Calculated properties

When ZnCrF$_6$ [R$\bar{3}$] (using the ZnPtF$_6$ cell parameters) is calculated with DFT (PBEsol), the density of states within about 0.2 eV of the Fermi level is 0.844 states/eV per atom, the spin polarisation near the Fermi level is 100 % and the largest spin moment on one atom is 1.879 μB. When LiCdO2 [R-3m] is calculated with DFT (PBEsol), the density of states within about 0.2 eV of the Fermi level is 1.088 states/eV per atom and the mean Fermi velocity is 2.016 10⁵ m/s. We ran RPBE on CoPt$_2$Si$_6$ [P$\bar{3}$m1] and found that its density of states within about 0.2 eV of the Fermi level is 0.178 states/eV per atom. When B2 TiRu [Pm-3m] is calculated with revPBE, the density of states within about 0.2 eV of the Fermi level is 0.254 states/eV per atom and the mean Fermi velocity is 7.310 10⁵ m/s.